DFT results

[WC] Ni3Au3Sn2 in Amm2: near-Fermi-level density of states (DOS, window half-width ≈ 0.2 eV) = 0.602 states/eV per atom
[GGA-PBE] ordered PdNiSi0.5Ge1.5 in Pm, -1% equibiaxial strain in (001): near-Fermi-level density of states (DOS, window half-width ≈ 0.2 eV) = 0.336 states/eV per atom, strain energy E_s = 1.962 meV per atom, direction-averaged in-plane stress σ_ip (positive for tension) = -1.914 GPa
[GGA-PBE] RhRu2Al3 in P-3m1: near-Fermi-level density of states (DOS, window half-width ≈ 0.2 eV) = 0.526 states/eV per atom, direction-averaged Drude plasma frequency = 5.601 eV, Drude ħω_p (ab-plane component) = 5.697 eV, Drude plasma energy ħω_p along the c axis = 5.402 eV, mean ρ_0 × λ over crystal directions = 10.33 10⁻¹⁶ Ω m², (ρλ)_ab = 10.49 10⁻¹⁶ Ω m²
[GGA-PBE] CaTaTe3 in P63/mmc, constrained to the SrTaTe3 lattice: near-Fermi-level density of states (DOS, window half-width ≈ 0.2 eV) = 0.473 states/eV per atom
[GGA-PBEsol] Pt7Cu in Fm-3m: near-Fermi-level density of states (DOS, window half-width ≈ 0.2 eV) = 1.265 states/eV per atom
[DFT-LDA] Pt2CuPb in Fm-3m: near-Fermi-level density of states (DOS, window half-width ≈ 0.2 eV) = 0.558 states/eV per atom, mean Fermi speed = 6.729 10⁵ m/s
[RPBE] ordered Rh3Ge0.5Si0.5 in P4/mmm: near-Fermi-level density of states (DOS, window half-width ≈ 0.2 eV) = 1.153 states/eV per atom
[GGA-PBEsol] Co2PtNi in Cmmm, under uniaxial strain of -1.5% in the [001] direction: near-Fermi-level density of states (DOS, window half-width ≈ 0.2 eV) = 1.078 states/eV per atom, mean Fermi speed = 3.273 10⁵ m/s, near-E_F spin polarization = -65.82 %, largest on-site spin moment = 1.683 Bohr magnetons, strain energy E_s = 3.318 meV per atom, σ (uniaxial, tension positive) = -6.264 GPa